Calculated properties

ordered In0.75Al0.25As (Pmmm) by rSCAN (remark: doubtful: it includes the strain energy of another functional's geometry) => formation enthalpy 0.07 eV atom⁻¹
In2GaAs3 (P3m1) by DFT (LDA) => formation enthalpy -0.22 eV atom⁻¹
Mg2Zn3S4Se (R3m) by PET-MAD-S 1.6+D3(BJ) (machine-learned potential) => formation enthalpy -1.27 eV atom⁻¹
ordered HgS0.5Se0.5 (Cm) by DFT-r2SCAN (remark: doubtful) => formation enthalpy -0.21 eV atom⁻¹